DFT results

an extra N atom in amorphous TiSi, in one cell, at the highest saddle of the easiest endless path, with nearby atoms Si 1.77, Ti 2.00, Ti 2.04, Ti 2.16, Ti 2.34 Å away, without zero-point energy by PBEsol on rescaled r2SCAN geometries (remark: not checked against measurements; for H in metallic glasses such barriers are mostly above the measured ones; a learned potential made the glass) -> energy barrier to permeation per permeating atom measured from gas-phase N$_{2}$ -0.16 eV, diffusion activation energy 2.25 eV
β-Si3N4 in P63/m, Mn on Si's site, charge -2, 5 unpaired electrons by r²SCAN -> off-centre shift of manganese relative to the lattice site 0.08 Å
Ni(PF$_{3}$)$_{3}$···SiH$_{2}$Cl$_{2}$ precursor complex on the gas-phase oxidative-addition pathway to NiH(SiHCl$_{2}$)(PF$_{3}$)$_{3}$, singlet spin state by PBE0-D3(BJ)//ωB97X-D3(BJ) (ωB97X-V for some structures) (remark: not checked against measurements) -> H(298 K) − ΣH(free reactants, 298 K) -47.5 kJ/mol
MoN in Pnma, Ag on N's site, rich limits set by the pure elements or spontaneous vacancies, ignoring other compounds by RPBE on r2SCAN geometries (remark: not checked against measurements; the perfect host can distort, which makes this less sure) -> Ag impurity formation energy in the Mo-rich limit, referenced to bulk Ag 6.45 eV, Ag impurity formation energy in the N-rich limit, referenced to bulk Ag 6.89 eV
Si(CH$_{3}$)$_{2}$(N(C(CH$_{3}$)(NCH$_{3}$))(CH$_{3}$)) surface species on the Ir (111) facet by optB88-vdW//rev-vdW-DF2 (remark: the same calculation in rev-vdW-DF2 missed its lab check) -> formation energy relative to CH$_{4}$(g), NH$_{3}$(g), SiH$_{4}$(g) and H$_{2}$(g) 1.54 eV
wz-Al$_{0.67}$Sc$_{0.33}$N with Ge and compensating vacancies on 12.5% and 4.17% of the cation lattice sites, respectively, 0 GPa, Al$_{24}$Sc$_{16}$Ge$_{6}$N$_{48}$ quasirandom supercell, single configuration, one polar domain by LDA (remark: not checked against measurements) -> piezoelectric tensor component e$_{33}$ 2.53 C/m2, piezoelectric tensor component e$_{31}$ -0.49 C/m2, piezoelectric tensor component e$_{15}$ -0.28 C/m2, effective thin-film piezoelectric coefficient e$_{31}$,f -2.01 C/m2
the reaction Co(CH2CHCH2)(CO)3* → Co(CH2CHCH2)(CO)2* + CO* on Si-terminated CoSi2(111) by harmonic transition-state theory on RPBE//rev-vdW-DF2 (remark: an adsorbed state has a lower form, perhaps behind a barrier; the reactant is unbound in this method, so this means little) -> log10 of the forward rate constant in s⁻¹ at 200 °C 2.3, log10 of the forward rate constant in s⁻¹ at 300 °C 3.8, log10 of the forward rate constant in s⁻¹ at 400 °C 4.9
Sn substituting for P in free-standing puckered monolayer black phosphorus by r2SCAN+rVV10 + SOC (remark: depends on the cell's size; such values missed their lab check) -> (0/1−) thermodynamic transition level above the valence band edge 0.54 eV, (0/1−) thermodynamic transition level below the conduction band edge 0.49 eV, charge-state transition energy E(0/-1) on the absolute vacuum scale -4.66 eV
amorphous Ta2O5 with 4.7 OH per nm², H2 adsorbed on a full inhibitor layer of butylphosphonic acid (bound by BuPO3H2 + OH* → PC4H10O3* + H2O; 4.7 per nm²), 1.27 nm² cell by optB88-vdW//r2SCAN+rVV10 (remark: r2SCAN+rVV10 missed its lab check on layers' densities and losses; one patch of a glass that a learned potential made; the reference surface relaxed to a lower form; the slab has a lower form) -> molecular adsorption energy, E(surface + molecule) − E(surface) − E(molecule) -0.20 eV
SiI3N(CH3)2 adsorbed on Si-terminated TaSi2(10-12) by rev-vdW-DF2 -> shortest I–Ta bond length between adsorbate and surface 3.04 Å, carbon–nitrogen bond length in the adsorbate 1.48 Å, nitrogen–silicon bond length in the adsorbate 1.76 Å, longest Si-I bond length in the adsorbate 2.53 Å
W(110) (bare) versus β-phase Si$_{3}$N$_{4}$(0001) terminated by OH at 6.0 per nm² and NH at 6.0 per nm², initial uptake of tetrakis(dimethylamido)hafnium after the inhibitor (dimethylamino)trimethylsilane (100 Pa; a full layer wherever it stays), precursor pressure of 10 Pa by transition-state theory on rev-vdW-DF2//r2SCAN+rVV10 (no better than guessing on published processes) (remark: this method missed its lab check on sticking probabilities; first steps on ideal surfaces, not a film's selectivity; the slab has a lower form; this approach missed its lab check on selectivity; uptake on W(110) may be too high; uptake on hydroxylated Si3N4 is rough) -> decimal log of the ratio of uptake rates on W(110) and on OH-terminated Si$_{3}$N$_{4}$ at 150 °C 4.0, decimal log of the ratio of uptake rates on W(110) and on OH-terminated Si$_{3}$N$_{4}$ at 250 °C 2.5, decimal log of the ratio of uptake rates on W(110) and on OH-terminated Si$_{3}$N$_{4}$ at 350 °C 1.4
gas-phase silylation Ti(N(CH3)2)3Cp + Si2H6 → Ti(N(CH3)2)2(SiH3)Cp + SiH3N(CH3)2 by r2SCAN-D4//ωB97X-D3(BJ) (remark: not checked against measurements) -> 298 K reaction enthalpy 20.9 kJ/mol
gaseous SiMe2Ph, name: dimethyl(phenyl)silicon by binary-encounter-Bethe (BEB) theory on Hartree-Fock orbitals with an ωB97M-V threshold (remark: not checked against measurements) -> k$_{iz}$ (Maxwellian, T$_{e}$ = 2 eV) 1.2e-15 m³/s, k$_{iz}$ (Maxwellian, T$_{e}$ = 3 eV) 6.5e-15 m³/s, k$_{iz}$ (Maxwellian, T$_{e}$ = 5 eV) 3.4e-14 m³/s, k$_{iz}$ (Maxwellian, T$_{e}$ = 10 eV) 1.6e-13 m³/s
the transition state of the gas-phase ligand exchange Si(CH3)3(N(CH3)2) + BH3 → SiH(CH3)2(N(CH3)2) + BH2CH3, singlet path by ωB97X-D3(BJ) -> imaginary frequency magnitude 217 cm-1, bond length d_Si–B of the additional bond between the two reacting species 2.46 Å, bond order (Mayer) of the additional Si···B bonding interaction between the reactants 0.20, total Hirshfeld charge of the reactant 1 fragment 0.24 e
gaseous CuCl(vtms), name: chloro(vinyltrimethylsilane)copper by B2GP-PLYP-D3(BJ)//ωB97X-D3(BJ) (remark: not checked against measurements) -> vertical first electron affinity 0.18 eV, adiabatic EA 0.66 eV, vertical photodetachment energy of the anion 1.03 eV
elementary step Al(C$_{2}$H$_{5}$)$_{3}$Br* + TiBr$_{3}$* → Al(C$_{2}$H$_{5}$)$_{2}$Br* + Ti(C$_{2}$H$_{5}$)Br$_{3}$* on the Al-terminated (110) surface of γ-TiAl by harmonic transition-state theory on r2SCAN+rVV10//rev-vdW-DF2 (remark: the same calculation in rev-vdW-DF2 missed its lab check on barriers; the energy of spin polarization is rev-vdW-DF2's; the slab's lower magnetic state isn't used) -> log10 of the site-normalized forward rate constant in s⁻¹ at unit coverages, 200 °C 8.4, log10 of the site-normalized forward rate constant in s⁻¹ at unit coverages, 300 °C 8.9, log10 of the site-normalized forward rate constant in s⁻¹ at unit coverages, 400 °C 9.3
amorphous HfO2 between TaN(001) electrodes, model's 2 O atoms bonded to four Hf and one Ta in the amorphous HfO2 in a stack by PBEsol on r2SCAN geometries (remark: atoms' shifts narrowly missed their lab check; one small model of the interface; the shift's zero is unsure by a few tenths of an eV) -> average initial-state O 1s binding energy minus the mean value in the amorphous HfO$_{2}$ layer 3–5.5 Å from the metal 0.34 eV, lowest O 1s binding energy shift in the initial-state approximation, relative to the average binding energy in amorphous HfO$_{2}$ at 3–5.5 Å from the metal 0.11 eV, max. initial-state O 1s BE shift vs. the mean BE in a-HfO$_{2}$, 3–5.5 Å from the metal 0.57 eV
an O vacancy holding two H in amorphous In-Zn oxide (In:Zn = 1:5), mean over sites by HSE06 (relaxed in HSE06) + transition-state theory with r2SCAN prefactors (remark: a learned potential made the glass; not checked against measurements; in r2SCAN it would probably ionise first at some sites; a larger cell would probably lower r2SCAN's barrier at most sites) -> log10 of the lowest-barrier hop rate per second, two H on metals → H$_{2}$, charge 0, 100 °C -4.2, log10 of the lowest-barrier hop rate per second, two H on metals → H$_{2}$, charge 0, 250 °C 0.9, log10 of the lowest-barrier hop rate per second, two H on metals → H$_{2}$, charge 0, 400 °C 3.8
EI fragmentation MoF$_{3}$(NH$_{2}$) + e⁻ → [NH$_{2}$]⁺ + MoF$_{3}$ + 2e⁻ (gas phase) by B2GP-PLYP-D3(BJ)//ωB97X-D3(BJ) (remark: not checked against measurements) -> thermochemical threshold E$_{th}$(0 K) 14.00 eV
Co(0001) (clean surface), surface Co atom (bonded to 9 Co, and to 2 C of the adsorbate; 0.1 Å above the adsorbate-free surface's top heavy atom; one of 2 alike) beside intact adsorbed pyrrole, coverage 1.19 × 10¹⁴ cm⁻² by r2SCAN ΔSCF on r2SCAN+rVV10 geometries (remark: its lab check passed, but had no case like this; about the mean of a spin-split line) -> E$_{B}$(Co 2p3/2) − E$_{B}$(substrate Co 2p3/2) -0.06 eV, Co 2p3/2 initial-state shift vs. the substrate line -0.26 eV, relaxation contribution to the Co 2p3/2 chemical shift with respect to the substrate peak 0.20 eV
substrate-free 1L h-BN with one adsorbed B atom by rev-vdW-DF2 (remark: such values missed their lab check) -> (1+/0) thermodynamic transition level above the valence band edge 1.26 eV, charge-state transition energy E(+1/0) on the absolute vacuum scale -4.71 eV, (0/1−) thermodynamic transition level above the valence band edge 3.42 eV, charge-state transition energy E(0/-1) on the absolute vacuum scale -2.55 eV
zinc blende GeSi in F$\bar{4}$3m, Er$_\text{Si}$ by HSE (remark: not converged with the cell's size; a charge may not be stable; not checked against measurements) -> FWHM at 300 K of the luminescence from electron capture by a centre of charge 0 0.31 eV
GaN, Ge$_\text{N}$, charge 0, spin 1/2, about C1 symmetry, nucleus: Ga with 3 N at 1.91 to 1.93 Å and 1 Ge at 2.33 Å, 2.33 Å from the atom with the most spin by DD-PBE0 on HSE06 geometries (remark: the isotropic part lacks core polarization) -> A$_{iso}$(⁶⁹Ga) 205 MHz, ⁶⁹Ga anisotropic hyperfine parameter b (A∥ = a + 2b) 63.6 MHz
InGaZnO$_{4}$ (amorphous, low density, 5.24 g/cm³), Ga atom (bonded to 5 O; to 4 O without the defect; 3.01 Å from the defect) at interstitial H (charge -1; as a hydroxyl; nearest metals In at 2.6 Å, Zn at 2.6 Å, Ga at 3.0 Å, Ga at 3.0 Å and Ga at 3.1 Å) by r²SCAN (remark: such values missed their lab check; a learned potential made the glass; metals trap two of the electrons, and in HSE06 such forms are almost never as stable as charge +1) -> ⁷¹Ga QCC (C_Q) -23.8 MHz, EFG asymmetry parameter η 0.41
SiBrCl$_{2}$* dissociation into SiBrCl* and Cl* on the Si-terminated C49-TiSi$_{2}$(021) surface (a < c < b) by RPBE//rev-vdW-DF2 (remark: the saddle has no imaginary mode on a rigid slab; the barrier may be too low, as DFT didn't follow the whole path) -> E$_{TS}$ − E$_{IS}$, with the adsorbed reactant as initial state 0.65 eV
bare Ru(0001) slab, reaction [C5H6O2]H* + HfCpCl3 → [C5H6O2]Hf(C5H5)Cl2* + HCl (HfCpCl3 = trichloro(cyclopentadienyl)hafnium) at a full inhibitor layer of acetylacetone (enol) (bound by Hacac → C5H7O2* + ½ H2; 2.5 per nm²), surface cell area 1.57 nm² by optB88-vdW//r2SCAN+rVV10 (remark: not checked against measurements) -> reaction energy to the fully separated products, referenced to the separated reactants 0.15 eV
conversion of adsorbed MoO$_{2}$Br$_{2}$ and adsorbed SiH$_{3}$ into adsorbed MoO$_{2}$Br and adsorbed SiH$_{3}$Br on Si-terminated Mo$_{3}$Si(110) by rev-vdW-DF2 (remark: close to its periodic image, so may depend on the cell's size; a lower path, on which other bonds change too, may exist) -> transition-state Mo–Br bond length for the bond being broken 4.72 Å, Br-Si separation at the saddle point for the nascent bond 2.93 Å, abs(ν$_{imag}$) at the TS, rigid slab 42 cm-1, net Bader charge of the adsorbate at the transition state -3.02 e, zero-point energy correction to the forward activation energy -0.01 eV
otherwise hydrogen-terminated Si(001) 2x1 surface with rebonded SB-type steps, reaction SiH2Cl2(g) → SiHCl2* + H* (dissociative adsorption) at the two atoms of the upper terrace's last dimer (bare Si and bare Si), 4.73 nm² supercell by rev-vdW-DF2//r2SCAN+rVV10 (remark: r2SCAN+rVV10 missed its lab check on barriers) -> activation energy from the adsorbed state 0.21 eV, transition-state energy relative to the separated reactants -0.11 eV, energy barrier of the reverse step 2.10 eV, effective energy barrier (largest climb from any state to any later state on the path) 0.21 eV
bare Mo(110) slab, reaction MoCl5 → MoCl4* + Cl* at a full inhibitor layer of pentanenitrile (bound by BuCN → C5H8N* + ½ H2; 2.6 per nm²), less one molecule per cell,, 1.54 nm² periodic slab, gas held at 10 Pa by transition-state theory on rev-vdW-DF2//r2SCAN+rVV10 (remark: not checked against measurements; with estimated vibrations) -> Arrhenius E$_{a}$ of the reaction from the adsorbed state at 400 °C 0.24 eV, log10 k$_{fwd}$ (k$_{fwd}$ in s⁻¹, adsorbed reactant) at 400 °C 11.4, decadic logarithm of the reverse reaction rate constant, k in s⁻¹, at 400 °C 10.4, log10 of the site-normalized forward reaction rate in s⁻¹ at 400 °C, treating the reaction as irreversible 4.1
gaseous antimony tribromide (SbBr3), Br atom (bonded to Sb; one of 3 alike), isolated, in vacuum by HSE06 ΔSCF on r2SCAN+rVV10 geometries (remark: its lab check passed, but lacked some of these elements) -> Br 3d5/2 binding energy (referenced to the vacuum level, calibrated to one measured line) 75.84 eV, ΔBE(Br 3d5/2) vs. Br bonded to H in HBr(g) -1.52 eV
transition state of the gas-phase reaction HfCp2Cl2 + cyclo[NHSiH2NHSiH2] → Hf(NHSiH2NHSiH2(cyclo[CHCHCHCHCH]))CpCl2, singlet path; second reactant: a molecular model of a silazane ring of two Si; surface modeled: silicon nitride by ωB97X-D3(BJ) -> d(Hf–C) of the breaking bond 2.76 Å, Mayer bond order (MBO) of the Hf–C bond being broken 0.47, d(Si–N) of the breaking bond 2.04 Å, Mayer bond order (MBO) of the Si–N bond being broken 0.56, distance between the Hf and N atoms of the bond being made 2.15 Å, MBO of the forming Hf–N bond 0.71
reaction of HCl with the gallium silicate model compound Ga(OH)$_{2}$(H$_{2}$O)-OSi(OH)$_{3}$ to break the Ga–O bond under aqueous conditions, pathway with the new ligand coordinating to the metal first, 3 additional explicit waters, preformed etchant complex at 1 mol/L by r2SCAN-D4/SMD//B3LYP-D4 (remark: this method missed its lab check; the change with temperature is unreliable; the metal has fewer neighbors than in many solids, so may react far more easily than its film; the metal may hold too few waters; ωB97M-V's barriers on metals are below measured ones; forms with a further bridge, which can be much lower, were left out) -> log10 of the Eyring rate constant per bond (s⁻¹) at 80 °C and 1 M preassociated etchant 8.4